Calculated properties

DD-RSH-CAM predicts that orthorhombic MgS (magnesium sulfide) (Cmc21) has a computed Eg of 5.39 eV.

DFT (PBEsol) gives an I_Te center in tetragonal Nb5Te4 (I4/m) (substitution level 1/12) (remark: doubtful: it relaxed to a cell whose proportions differ from the given one's by over 8%) a ΔE_sub of 1.04 eV.

HSE06 hybrid DFT gives a Zn_Nb center in zeta-niobium pentoxide (substitution level 1/8) (remark: doubtful) a computed largest eigenvalue gap in the neighborhood of the Fermi level of 2.212 eV. When undoped Nb2O5 (phase not stated) is measured, the band gap is 3.49 eV (approximate).

r2SCAN meta-GGA gives a Cd_Cu center in orthorhombic CuInTe2 (copper indium telluride) (Pmn21) (substitution level 1/8) a cell parameter a of 4.470 Å, a cell length b of 8.937 Å, a cell length c of 6.270 Å, a mean dopant-site bond length (CN = 4) of 2.841 Å and a relative change in mean atomic volume of 2.799 %.

HSE06 hybrid DFT predicts that a (110)-oriented surface of half-Heusler LuPtSb (9.1-Å-thick slab) (remark: doubtful: it includes the strain energy of another functional's geometry) has a surface energy per unit area of 1.29 J m-2.

DFT (PBEsol) gives tetragonal NpIr2Si2 (P4/nmm) (remark: not the ground state) a DOS within ~0.2 eV of EF of 1.864 states/eV per atom, a degree of spin polarisation around EF of 74.59 % and a largest local magnetic moment (spin contribution) of 3.306 Bohr magnetons.

r2SCAN meta-GGA gives a Va_V[0] center in tetragonal VRh2Ga (I4/mmm) (supercell size: 32 atoms) an average outward breathing displacement of the defect's nearest neighbours of 0.009 Å and a maximum host-atom displacement of 0.117 Å.

DFT (PBEsol) predicts that Ba2Al (C2/m) has a DOS within ~0.2 eV of EF of 1.488 states/eV per atom.

DFT (PBEsol) predicts that a Va_In[0] center (site 2 of 3) in trigonal In3Ga3N4As2 (P3m1) (36-atom cell, μi = μi(pure element)) has an energy of formation of 0.64 eV.

DFT (PBEsol) gives a (100)-oriented surface of tetragonal B5N4P (I-4) (9.0-Å-thick slab) a computed direct gap Eg,dir of 1.540 eV.

DFT (PBEsol) gives a Nb_Ti center (site 1 of 3) in tetragonal Ti5RuFe4 (P4/mmm) (substitution level 1/20) a ΔE_sub of 0.81 eV.

r2SCAN meta-GGA predicts that a (100)-oriented surface of monoclinic ScHf2Zn9 (C2/m) (12.5-Å-thick slab) has a DOS within ~0.2 eV of EF of 0.580 states/eV per atom.

TM predicts that orthorhombic NbAsSe (Immm) has a volume of 18.5 Å³ per atom.

PBEsol+DMFT gives a Ga_Ge center in tetragonal Mn4Fe2GeSi (P-4m2) (substitution level 1/4) a long-time d-shell moment in the paramagnet (maximum over sites) of 2.427 Bohr magnetons and a maximum short-time (τ = 0) d-shell moment of 2.841 Bohr magnetons.

HSE12 gives a La_Ba center in tetragonal BaPt2Zn2 (I4/mmm) (substitution level 1/5) a DOS within ~0.4 eV of EF of 0.289 states/eV per atom.

HSE06 hybrid DFT gives the (110) surface of Mg4Pt5Al (P4/mmm) (8.3 Å film) a computed Eg of 0.00 eV.

r²SCAN+rVV10 gives a Ni_Pt center (next to 3 Co, 3 Cu and 6 Pt) in rhombohedral Co2Pt2Cu3 (R3m) (dopant: Ni, 12.5%) a DOS within ~0.4 eV of EF of 0.653 states/eV per atom, a degree of spin polarisation around EF of -47.05 %, a total spin magnetic moment of the cell of 16.77 Bohr magnetons and a largest local magnetic moment (spin contribution) of 2.065 Bohr magnetons.

DFT (PBEsol) gives the (010) surface of CdS (Pmmn) (19.1 Å film) an ionization potential (IP) of 5.93 eV. Experiment gives CdS (P63mc) an ionisation energy of 7.21 eV.

r2SCAN meta-GGA predicts that trigonal SrCa5Zn4Ga2 (P3m1) has a mass per unit volume of 3.783 g/cm³, a mean distance to the closest neighbouring atom of 3.159 Å, a cell parameter a of 5.223 Å, a cell length c of 12.80 Å, a mean bond length at the Ca site for 8-fold coordination of 3.194 Å and a mean bond length at the Sr site for 8-fold coordination of 3.227 Å.

HSE06 hybrid DFT predicts that tetragonal Al5As4P (I-4) has a computed Eg of 2.13 eV.

DFT-LDA gives a (010)-oriented surface of monoclinic Pb4SSeTe2 (C2/m) (6.6-Å-thick slab) a vacuum work function of 4.43 eV.

DFT (PBEsol) gives tetragonal HfIrRhSn (I-4m2) a VRH shear modulus G of 77.86 GPa, a Hill Young's modulus EH of 208.2 GPa, a second-order elastic constant C11 of 272.6 GPa, a second-order elastic constant C12 of 177.1 GPa, a second-order elastic constant C13 of 174.2 GPa and a second-order elastic constant C33 of 331.2 GPa.

r2SCAN meta-GGA gives vanadium replacing titanium in hexagonal TiTaAlC (P-6m2) (substitution level 1/8) a DOS within ~0.4 eV of EF of 0.338 states/eV per atom.

r2SCAN meta-GGA predicts that a Pb_Ag center in tetragonal Mg8LaAg4 (I4/mmm) (dopant: Pb, 12.5%) has a DOS within ~0.4 eV of EF of 0.440 states/eV per atom.

vdW-DF2 predicts that a (010)-oriented surface of orthorhombic VIr5 (Cmmm) (11.4-Å-thick slab) has a DOS within ~0.2 eV of EF of 0.925 states/eV per atom.

r2SCAN meta-GGA predicts that tetragonal Hg2Zn2Se3Te (P-4m2) has a cell parameter a of 4.238 Å and a cell length c of 12.14 Å.

MACE-MPA-0 (machine-learned potential) predicts that tetragonal Mg2Hg4MnZnTe8 (I-42m) has a volume of 35.0 Å³ per atom.

DFT (PBEsol) predicts that a (010)-oriented surface of monoclinic AgGe2As3 (Cc) (6.1-Å-thick slab) has a vacuum work function of 4.85 eV.

r2SCAN meta-GGA gives a neutral Ca vacancy (14-fold site) in Ca3Pt3Cu (Cmcm) (42-atom cell) a DOS within ~0.4 eV of EF of 0.401 states/eV per atom.

vdW-DF-cx gives a Sn_In center in cubic ZnIn2 (Fm-3m) (substitution level 1/16) (remark: doubtful) a DOS within ~0.4 eV of EF of 0.320 states/eV per atom.

r2SCAN meta-GGA predicts that an In_Ge center in hexagonal Ti4GeN3 (P63/mmc) (dopant: In, 16.7%) has a cell parameter a of 3.008 Å, a cell length c of 22.91 Å, a mean dopant-site bond length (CN = 12) of 2.917 Å and a relative change in mean atomic volume of 1.139 %.

r2SCAN meta-GGA gives a Ge_Si center (next to 1 Ir, 1 Si and 7 Y) in monoclinic Y2IrSi2 (C2/m) (substitution level 1/12) a ΔE_sub of -0.12 eV.